Calculated properties

Compound; Case; Theory; Remark; Length of the shortest zinc–oxygen bond [angstrom]; Largest bonded Zn–O distance [angstrom]; Zn–C bond length to the adsorbate [angstrom]; Distance from Zn to the bonded Zn atom of the adsorbate [angstrom]
hydroxylated (0001) surface of wurtzite ZnO with 5.6 bridging OH groups per nm²; "surface Zn atom (bonded to 3 O, and to C and Zn of the adsorbate; 1.2 Å below the adsorbate-free surface's top heavy atom) beside intact adsorbed ZnEt2, coverage 0.92 per nm²"; r2SCAN+rVV10; "the slab has an unscreened polarization field; at best metastable, as a reacted form is lower; a bond of the surface opens"; 1.98; 1.99; 2.25; 2.60